DFT results

crystal & symmetry & functional & result & expt. \\
\hline
orthorhombic CdTl$_2$RbCl$_5$ & #71 & r2SCAN+rVV10 shifted to the HSE06 gap & refractive index n$_a$ at 589 nm 1.89; refractive index n$_b$ at 589 nm 1.89; real part of the refractive index for E ∥ c at 589 nm 1.98 & - \\
γ-CaP2O6 & Cc & r2SCAN shifted to the HSE06 gap & refractive index n for 589 nm light polarised at 21° to the c axis 1.58; refractive index n at 18° from [100] (λ = 589 nm) 1.60; refractive index n$_b$ at 589 nm 1.60 & CaP2O6 (phase not stated): refractive index = 1.595 (at 589 nm, in the basal plane, uniaxial form) \\
triclinic C$_6$H$_{12}$Li$_2$O$_{12}$S$_2$ & #2 & r2SCAN+rVV10 shifted to the HSE06 gap & refractive index n at 48° from [100] (λ = 589 nm) 1.55; refractive index n at 19° from [010] (λ = 589 nm) 1.79; refractive index n for 589 nm light polarised at 46° to the c axis 1.81 & - \\
monoclinic ZnNa$_2$SbH & #11 & r2SCAN shifted to the HSE06 gap & index of refraction for 589 nm light polarized perpendicular to the bc-plane 2.76; real part of the refractive index for E ∥ c at 589 nm 3.72; refractive index n$_b$ at 589 nm 3.90 & - \\
monoclinic AgRbSe$_3$ & #15 & r2SCAN+rVV10 shifted to the HSE06 gap & refractive index n for 589 nm light polarised at 31° to the c axis 2.42; refractive index n$_b$ at 589 nm 2.98; refractive index n at 46° from [100] (λ = 589 nm) 4.30 & - \\
orthorhombic gadolinium orthoaluminate (GdAlO$_3$) & #74 & r2SCAN shifted to the HSE06 gap & refractive index n$_a$ at 589 nm 2.00; refractive index n$_b$ at 589 nm 1.98; real part of the refractive index for E ∥ c at 589 nm 2.03 & - \\
Ca4Ta2O9 & P-3c1 & r2SCAN shifted to the HSE06 gap & refractive index at 589 nm (E ⊥ c) 1.94; real part of the refractive index for E ∥ c at 589 nm 1.88 & - \\
Rb3TcCl7 & Cm & r2SCAN+rVV10 shifted to the HSE06 gap & refractive index n for 589 nm light polarised at 15° to the c axis 1.82; refractive index n at 32° from [100] (λ = 589 nm) 1.85; refractive index n$_b$ at 589 nm 1.85 & - \\
monoclinic Al$_2$Ga$_2$GeO$_8$ & #12 & r2SCAN shifted to the HSE06 gap & refractive index nearly perpendicular to (100) at a wavelength of 589 nm 1.76; refractive index n for 589 nm light polarised at 7° to the c axis 1.77; refractive index n$_b$ at 589 nm 1.81 & - \\
monoclinic NpAc$_2$K$_3$S$_6$ & #12 & r2SCAN+rVV10 shifted to the HSE06 gap & RI (λ = 589 nm, ⊥ ab plane) 2.10; refractive index n at 21° from [100] (λ = 589 nm) 2.37; refractive index n at 21° from [010] (λ = 589 nm) 2.37 & - \\
Na2PbPuS4 & P2/m & r2SCAN shifted to the HSE06 gap & refractive index n$_b$ at 589 nm 2.50; refractive index n at 30° from [100] (λ = 589 nm) 2.50; refractive index n for 589 nm light polarised at 10° to the c axis 3.16 & - \\
CaCrO4 & Cmcm & r2SCAN shifted to the HSE06 gap & refractive index n$_a$ at 589 nm 2.10; refractive index n$_b$ at 589 nm 2.20; real part of the refractive index for E ∥ c at 589 nm 2.09 & - \\